Simulation summary

diffusion of the Ni vacancy along the Σ9 (221)[1-10] symmetric tilt grain boundary in CsCl-type NiAl was studied in DFT (r2SCAN) (remark: not checked against measurements), where its energy barrier to migration along [11̄0] equals 1.78 eV, its energy barrier to migration along [114̄] equals 2.03 eV, its lowest-direction migration energy relative to bulk equals -1.02 eV and its migration barrier in the easiest direction minus the bulk's, plus the segregation energy equals -1.13 eV.
Within DFT (r2SCAN), an O atom (bonded to 4 In; 3.95 Å from the defect) at an O vacancy (charge 0; the missing O was bonded to 2 In and 2 Zn; nearest metals In at 1.7 Å, Zn at 1.9 Å, In at 2.1 Å, Zn at 2.1 Å and Ga at 3.4 Å) in amorphous InGaZnO4 of low density (5.24 g/cm³) (remark: such values missed their lab check; a learned potential made the glass) is found to have an oxygen-17 quadrupolar coupling C_Q of -2.25 MHz and an EFG asymmetry parameter η of 0.55.
Within DFT (r2SCAN), an In atom (bonded to 6 O at 2.03 to 2.52 Å) in amorphous phase of In-Ga-Zn-O with 3:1:2 cation stoichiometry (quenched, defect-free, sample ID 3) (remark: such values missed their lab check, which had only other elements; a learned potential made the glass) is found to have a ¹¹⁵In quadrupolar coupling constant C_Q of -220 MHz and an EFG asymmetry parameter η of 0.50.
gaseous SiF2Br2 (name: dibromodifluorosilane) was studied in PBE0-D3(BJ)//ωB97X-D3(BJ) (remark: not checked against measurements), where its adiabatic electron affinity equals 1.01 eV and its anion VDE equals 2.92 eV.